crystal, case, theory, remark, result
α-cristobalite SiO₂(101) with 4.9 Q3 silanols (single Si-OH) per nm², "reaction O-MoCl4* + H2O → O-MoCl3(OH)* + HCl (co-reactant's ligand exchange; following O-H* + MoCl5 → O-MoCl4* + HCl; the grafted Mo is bonded to one O of the surface), surface cell area 1.63 nm²", transition-state theory on rev-vdW-DF2//r²SCAN+rVV10, r2SCAN+rVV10 missed its lab check on barriers; a lower path may exist; the products lie above the transition state, "log10 of the rate of crossing the barrier in s⁻¹ (from the gas at 1 Torr, per free site, 200 °C) 2.0; log10 of the rate of crossing the barrier in s⁻¹ (from the gas at 1 Torr, per free site, 300 °C) 1.8; log10 of the rate of crossing the barrier in s⁻¹ (from the gas at 1 Torr, per free site, 400 °C) 1.7; log10 of the rate constant of crossing the barrier in s⁻¹ (from the adsorbed state, 100 °C) 1.6; log10 of the rate constant of crossing the barrier in s⁻¹ (from the adsorbed state, 200 °C) 3.9; log10 of the rate constant of crossing the barrier in s⁻¹ (from the adsorbed state, 300 °C) 5.4"
(111) face of silicon with all top-layer atoms singly terminated by CH₃, "etch step (*Si)3Si(CH3) + H2O(g) → (*Si)2Si(CH3)(OH) + *SiH (H2O breaking the Si-Si back bond), 1.15 nm² supercell", transition-state theory on HSE06-D3(BJ)//r²SCAN+rVV10 with a CCSD(T) cluster correction, r2SCAN+rVV10 missed its lab check on barriers, "log10 of the rate of crossing the barrier in s⁻¹ (from the gas at 1 Torr, per free site, 25 °C) -46.6; log10 of the rate of crossing the barrier in s⁻¹ (from the gas at 1 Torr, per free site, 250 °C) -25.8; log10 of the rate of crossing the barrier in s⁻¹ (from the gas at 1 Torr, per free site, 600 °C) -14.6"
otherwise hydrogen-covered germanium (001)-(2×1) surface, "reaction SiH3Cl(g) → SiH2Cl* + H* (dissociative adsorption) at the two atoms of one dimer (bare Ge and bare Ge), surface cell area 2.56 nm²", transition-state theory on r²SCAN+rVV10, this method missed its lab check on barriers, "log10 of the rate of crossing the barrier in s⁻¹ (from the gas at 1 Torr, per free site, 300 °C) 1.6; log10 of the rate of crossing the barrier in s⁻¹ (from the gas at 1 Torr, per free site, 400 °C) 1.7; log10 of the rate of crossing the barrier in s⁻¹ (from the gas at 1 Torr, per free site, 500 °C) 1.7; log10 of the rate constant of crossing the barrier in s⁻¹ (from the adsorbed state, 300 °C) 8.7; log10 of the rate constant of crossing the barrier in s⁻¹ (from the adsorbed state, 400 °C) 9.1; log10 of the rate constant of crossing the barrier in s⁻¹ (from the adsorbed state, 500 °C) 9.5"
Si(001)-(2×1):Cl, "reaction GeH4(g) + Cl* → H* + GeH3Cl(g) (exchange with a surface group; the two bonds swap partners) at a surface Ge atom next to Si, surface cell area 2.36 nm²", transition-state theory on r²SCAN+rVV10, not checked against measurements, "log10 of the rate of crossing the barrier in s⁻¹ (from the gas at 1 Torr, per free site, 400 °C) -7.2; log10 of the rate of crossing the barrier in s⁻¹ (from the gas at 1 Torr, per free site, 600 °C) -4.9; log10 of the rate of crossing the barrier in s⁻¹ (from the gas at 1 Torr, per free site, 800 °C) -3.3; log10 of the rate of crossing the barrier in s⁻¹ (from the gas at 1 Torr, per free site, 1000 °C) -2.3"
AlN(101̄0) with coadsorbed NH₂ (one on each surface Al) and H (one on each surface N), "etch step *Al + *NH2 + HF(g) → *Al-F + NH3(g) (HF turning NH2 into NH3), 0.93 nm² supercell", transition-state theory on rev-vdW-DF2//r²SCAN+rVV10, not checked against measurements; a higher saddle may lie on the way; the saddle covers only a later part of the step, "log10 of the rate of crossing the barrier in s⁻¹ (from the gas at 1 Torr, per free site, 600 °C) 4.1; log10 of the rate constant of crossing the barrier in s⁻¹ (from the start of the path, 25 °C) 2.0; log10 of the rate constant of crossing the barrier in s⁻¹ (from the start of the path, 250 °C) 6.6; log10 of the rate constant of crossing the barrier in s⁻¹ (from the start of the path, 600 °C) 9.1"
H-covered 3C-SiC(001)-2×1, "reaction CH3(g) + H* → CH4(g) (abstraction by a radical) at a surface Si atom, surface cell area 1.52 nm²", transition-state theory on r²SCAN+rVV10, this method missed its lab check on barriers, "log10 of the rate of crossing the barrier in s⁻¹ (from the gas at 1 Torr, per free site, 1100 °C) 3.8; log10 of the rate of crossing the barrier in s⁻¹ (from the gas at 1 Torr, per free site, 1350 °C) 4.0; log10 of the rate of crossing the barrier in s⁻¹ (from the gas at 1 Torr, per free site, 1600 °C) 4.1"
otherwise clean (110)-oriented AlAs surface, "reaction PH3(g) + CH3* → PH2* + CH4(g) (exchange with a surface group; the molecule's H atom bonds to the surface group's C atom, and the rest of the molecule stays on the surface) at a surface Al atom, with an H-terminated As neighbour, 1.36 nm² supercell", transition-state theory on r²SCAN+rVV10, not checked against measurements, "log10 of the rate of crossing the barrier in s⁻¹ (from the gas at 1 Torr, per free site, 400 °C) 1.7; log10 of the rate of crossing the barrier in s⁻¹ (from the gas at 1 Torr, per free site, 550 °C) 1.8; log10 of the rate of crossing the barrier in s⁻¹ (from the gas at 1 Torr, per free site, 700 °C) 1.8; log10 of the rate constant of crossing the barrier in s⁻¹ (from the adsorbed state, 400 °C) 4.3; log10 of the rate constant of crossing the barrier in s⁻¹ (from the adsorbed state, 550 °C) 5.7; log10 of the rate constant of crossing the barrier in s⁻¹ (from the adsorbed state, 700 °C) 6.6"
H-terminated GaN(0001), "reaction GaCH3(g) + H* → GaH(CH3)* (insertion in a surface bond) at a surface Ga atom, 0.75 ML H coverage, 1.05 nm² surface cell", transition-state theory on ωB97M-V//r²SCAN+rVV10, not checked against measurements, "log10 of the rate of crossing the barrier in s⁻¹ (from the gas at 1 Torr, per free site, 700 °C) 3.7; log10 of the rate of crossing the barrier in s⁻¹ (from the gas at 1 Torr, per free site, 900 °C) 3.4; log10 of the rate of crossing the barrier in s⁻¹ (from the gas at 1 Torr, per free site, 1100 °C) 3.3; log10 of the rate constant of crossing the barrier in s⁻¹ (from the adsorbed state, 700 °C) 4.2; log10 of the rate constant of crossing the barrier in s⁻¹ (from the adsorbed state, 900 °C) 5.7; log10 of the rate constant of crossing the barrier in s⁻¹ (from the adsorbed state, 1100 °C) 6.8"
β-Si₃N₄(0001) bearing 6.0 NH₂ groups and 6.0 NH groups per nm², "reaction N-Si(SiCl3)Cl2* + NH3 → N-Si(SiCl3)Cl(NH2)* + HCl (co-reactant's ligand exchange; following N-H* + Si2Cl6 → N-Si(SiCl3)Cl2* + HCl; the grafted Si is bonded to one NH of the surface; SiCl3 = trichlorosilyl), surface cell area 1.50 nm²", transition-state theory on rev-vdW-DF2//r²SCAN+rVV10, r2SCAN+rVV10 missed its lab check on barriers; the products lie above the transition state; the saddle may be that of another motion, "log10 of the rate of crossing the barrier in s⁻¹ (from the gas at 1 Torr, per free site, 100 °C) -0.4; log10 of the rate of crossing the barrier in s⁻¹ (from the gas at 1 Torr, per free site, 200 °C) 0.2; log10 of the rate of crossing the barrier in s⁻¹ (from the gas at 1 Torr, per free site, 300 °C) 0.7; log10 of the rate of crossing the barrier in s⁻¹ (from the gas at 1 Torr, per free site, 400 °C) 1.0; log10 of the rate constant of crossing the barrier in s⁻¹ (from the adsorbed state, 100 °C) 5.9; log10 of the rate constant of crossing the barrier in s⁻¹ (from the adsorbed state, 200 °C) 7.7"